DFT results

Crystal	Symmetry	System	Method	Remark	E_vac − E_VBM [eV]
thortveitite-type Mn2P2O7(11-1) slab	-	terminated by a half layer of O over O and Mn, from the bulk band edges	r2SCAN+U	-	6.74
pyrite-type PtP2(100) slab	Pa-3, no. 205	terminated by P over Pt, from the bulk band edges	r2SCAN meta-GGA	-	5.79
La6WO12(11-20) slab	R-3, no. 148	terminated by La over O, from the bulk band edges	HSE06 hybrid DFT	-	4.51
CaCu2F9(01-11) slab	P321, no. 150	terminated by F over F and F, from the bulk band edges	r2SCAN meta-GGA	The work function lies outside the usual range, so it may be wrong; The electron affinity lies outside the usual range, so it may be wrong	9.44
ZnB3O4(OH)3(010) slab	P21/c, no. 14	terminated by B over OH, from the bulk band edges	r2SCAN meta-GGA	-	7.26
Sc2O2(SeO3)	P21/c	(21-1) surface, ending in OSe (out of Sc2OSe) over O, half a plane of O, half a plane of O, O, 2 O, O, 2 Sc (out of Sc2OSe) and Sc2OSe, from the bulk band edges	r2SCAN meta-GGA	-	6.95
CoGeO3	C2/c	(001) surface, ending in O over O, O and Ge, from the bulk band edges	r2SCAN+U	-	6.84
alpha-La2WO6(100) slab	-	terminated by 2 O over O, La and W, from the bulk band edges	r2SCAN meta-GGA	-	6.28